First-principles data

compound  space group  case  theory  remark  conduction-band effective mass [mₑ]
PtSeBr  C2/m  -  HLE16  -  0.73
half-Heusler NbIrGe  F-43m  -  DFT-LDA  -  0.21
OScSi  R-3m  fixed YSiO cell  MS1  -  0.79
ordered K0.75Na0.25NbO3  Im-3m  -  AK13  doubtful  0.47
C4H9N7  P21/m  -  HSEsol  -  1.82
Br2Cl2K2Zn  I4/mmm  -  SCAN  -  0.49
C8H6N2O2S4  P-1  under 1 GPa  r2SCAN+D3(BJ)  doubtful: the cell isn't fully relaxed  0.85
ordered W0.5Mo0.5S1.5Se0.5  -  2D form, uniaxial ΔL/L_0 = +2% along the in-plane direction orthogonal to a shortest lattice vector  mTASK  -  0.34